Computed values

Calculations on SrPd2As2 [P4/mmm] with PBE (remark: without LO-TO splitting) yield a highest Γ-point phonon frequency of 201 cm^-1.